r2SCAN+rVV10, harmonic run on SrPd2Zn3 (space group P6/mmm) finished: min. optical phonon freq. at Γ (DFT-r2SCAN, neg. if imag.) = 86 cm^-1, maximum Γ-point phonon frequency ω_max (r²SCAN, no non-analytic term correction) = 218 cm^-1, ω_min at cell-doubling q-points (r2SCAN, negative if imaginary) = 64 cm^-1, frequency of the most unstable phonon mode from r2SCAN (negative, or 0 if all modes are stable) = 0 cm^-1, phonon cutoff frequency from r2SCAN = 228 cm^-1, average phonon frequency ⟨ω⟩ calculated with r2SCAN = 127 cm^-1
Boltzmann equation in the hybrid HSE06 run on tialite (Al2TiO5), temperature: 300 finished: phonon thermal conductivity κ_ph in the direction where it is lowest, from the Boltzmann equation with HSE06 at room temperature = 10.35 W m⁻¹ K⁻¹, average phonon broadening relative to mode frequency at room temperature from the BTE with the HSE06 hybrid functional = 2.78 %, wave-like tunneling fraction of κ_L at room temperature from the Boltzmann transport equation with HSE06 = 7.71 %